Simulation summary

Ba3Sr2In4 [P-3m1], (10-11) surface, 9.2 Å film
functional: DFT-HSE06
DOS near E_F (about ±0.2 eV): 0.438 states/eV per atom

MgRh2Zn2, (100) slab, ~14 Å thick, indexed on the ordered crystal's axes, outermost Zn replaced by In
functional: vdW-DF-cx
DOS near E_F (about ±0.2 eV): 0.393 states/eV per atom

Mn3Co4Ga [I4/mmm, No. 139], (100) slab, 9.9 Å thick layer
functional: DFT-HSE06
DOS near E_F (about ±0.2 eV): 0.255 states/eV per atom
DOS spin polarization near E_F: 0.70 %
maximum site-projected spin moment: 3.983 μB

Y6CuSe3S2 [C2/m, No. 12], (010) slab, 11.9 Å thick layer
functional: DFT-PBEsol
DOS near E_F (about ±0.2 eV): 0.450 states/eV per atom